Al₂₁Si₂P₁₀As₉ in P1, close dopant pair
functional: r2SCAN meta-GGA
d_min(Si–Si): 2.874 Å

LiCO2 in P21/c, neutral C vacancy, 32-atom cell, from the pure elements
functional: MACE-MPA-0 (machine-learned potential)
E_f: 3.72 eV

YSi₂ in P6/mmm, Si-site Sb, 1/24 substitution
functional: r2SCAN meta-GGA
a: 4.119 Å
unit-cell parameter c: 3.994 Å
average of the 3 shortest interatomic distances from the doping site: 2.643 Å
relative change in volume per atom: 2.582 %

Mg₂CaAsSb(112̄0) surface in P3m1, d_slab = 6.7 Å
functional: HSE06 hybrid DFT
⟨dNN⟩: 2.753 Å
slab thickness d between the centres of the outermost atoms: 5.040 Å
shortest nearest-neighbor distance: 2.604 Å

Cu₃AsSe₄ in I4̄2m, Cu-site Ir (site 2 of 2), 1/12 substitution
functional: r2SCAN meta-GGA
a: 5.572 Å
unit-cell parameter c: 11.20 Å
average of the 4 shortest interatomic distances from the doping site: 2.353 Å
relative change in volume per atom: 1.472 %

HfZr2TiS8 in P1, Se substituting for S (site 8 of 8), 1 in 16
functional: optB88-vdW
theoretical largest Eg near the Fermi energy: 0.472 eV
theoretical ε(lowest unoccupied) − ε(highest occupied): 0.472 eV

Ni3CuO in Pm-3m, neutral Ni-on-Cu antisite, 40-atom cell, from the pure elements
functional: AM05
remark: doubtful: it includes the strain energy of another functional's geometry
E_f: 0.62 eV

Hg₄CdSSe₄(100) surface in Imm2, d_slab = 8.6 Å
functional: mBEEF
electron affinity: 4.88 eV

RhPdBaGe₂ in I4̄m2, Pd-site Ag, 1/5 substitution
functional: PET-MAD-S 1.6 (machine-learned potential)
energy of substitution: 1.49 eV

InTiHf₂N in P4/mmm, neutral In-on-Ti antisite, 30-atom host supercell
functional: r2SCAN meta-GGA
remark: doubtful
total spin magnetic moment of the cell: 0.344 μB
max. atomic spin moment ms: 0.026 μB

NiPt₃Fe₄ in P4/mmm
functional: PET-OMat-S (machine-learned potential)
lowest zone-center optical phonon frequency (negative if imaginary): 62.52 cm⁻¹

PdLaGe₂Si(100) surface in I4mm, d_slab = 4.4 Å
functional: HSE12s
remark: doubtful: it includes the strain energy of another functional's geometry
specific surface energy: 0.92 J m⁻²

Sn₂Ru₂Mg(100) surface in P4/mbm, d_slab = 3.7 Å
functional: PBEsol+DMFT
maximum dynamically screened moment of a d shell in the paramagnetic state: 0.376 μB
largest unscreened (instantaneous) d-shell local moment: 1.567 μB
quasi-particle mass in units of the bare band mass: 1.356

Pd₅Ti₃ in P4/mmm, Pd-site Cd (next to 5 Pd and 5 Ti), Cd doping level: 5%
functional: r2SCAN+SOC
D(E) averaged from about 0.4 eV below to about 0.4 eV above EF: 0.697 states/eV per atom

Ge₄Si in Cm, Si-site Sn (site 2 of 2), 1/6 substitution
functional: PET-MAD-S 1.6+D3(BJ) (machine-learned potential)
energy of substitution: 0.27 eV

AuPdCa₂(010) surface in P2₁/m, d_slab = 8.9 Å
functional: MS0
theoretical band gap: 0.00 eV

Mn2FeGe in F-43m, (110) surface, 4.0 Å film
functional: DFT (PBEsol)
⟨dNN⟩: 2.483 Å
slab thickness d between the centres of the outermost atoms: 2.973 Å
shortest nearest-neighbor distance: 2.450 Å

Mo₅W₂ in I4/mmm, neutral Mo vacancy (next to 4 Mo and 4 W), 35-atom host supercell
functional: r2SCAN meta-GGA
D(E) averaged from about 0.4 eV below to about 0.4 eV above EF: 0.551 states/eV per atom

MoW₃S₃Se₅ in P3m1, Se-site P (site 1 of 5), 1/15 substitution
functional: revTPSS
remark: doubtful: it includes the strain energy of another functional's geometry
energy of substitution: 1.26 eV

Zn₅Cd₅S₈Se₂ in Cm, neutral Zn vacancy (site 5 of 5), 40-atom host supercell
functional: SOGGA
remark: doubtful: the moment doesn't fit the electron count, so bands are partly filled on this k-mesh
total spin magnetic moment of the cell: 0.903 μB
max. atomic spin moment ms: 0.141 μB

Hf2Zr3S7Se3, Ti substituting for Hf (next to 2 S and 4 Se) in a sheet, 1 in 4
functional: HSE12s
E_vac − E_VBM: 6.59 eV

CdGeN₂(010) surface in Pna2₁, d_slab = 3.4 Å
functional: DFT (PBEsol)
electron affinity: 4.31 eV

La2Fe2O3S2 in I4/mmm
functional: SevenNet-0 (machine-learned potential)
average volume per atom: 16.8 A^3/atom

Ga₃ZnRh₄La₂ in P4̄m2, neutral Rh vacancy (site 2 of 3), 30-atom host supercell
functional: r2SCAN meta-GGA
D(E) averaged from about 0.4 eV below to about 0.4 eV above EF: 0.529 states/eV per atom

Tl₁₃Na₃K₈ in R3̄m
functional: PET-OMat-S (machine-learned potential)
compression modulus: 16 GPa

Cs2ZrCl4Br2 in C2/m, (001) surface, 12.2 Å film
functional: MACE-MPA-0 (machine-learned potential)
specific surface energy: 0.05 J m⁻²

In₂Mg₅Sr in Immm
functional: r2SCAN meta-GGA
a: 4.593 Å
lattice parameter b: 8.518 Å
unit-cell parameter c: 10.91 Å

Cd₂RbCsSbAs in Imm2
functional: HSE06 hybrid DFT
average volume per atom: 33.9 A^3/atom

BiNbO4 in P-1, Be substituting for Bi (6-fold site), 1 in 4
functional: r2SCAN meta-GGA
theoretical ε(lowest unoccupied) − ε(highest occupied): 0.169 eV

TaNa₃S₄ in I4̄2m, Ta-site Ru, 1/5 substitution
functional: r2SCAN+rVV10
total spin magnetic moment of the cell: 1 μB
max. atomic spin moment ms: 0.507 μB

Zn₂Cd₄S₅Te in P3m1, neutral Cd-on-Zn antisite (next to 4 S), 36-atom host supercell
functional: r2SCAN+rVV10
theoretical largest Eg near the Fermi energy: 0.672 eV
theoretical ε(lowest unoccupied) − ε(highest occupied): 0.672 eV

PtTe₂ in P6₃mc, 2D form, 1L
functional: rev-vdW-DF2
electron affinity: 4.03 eV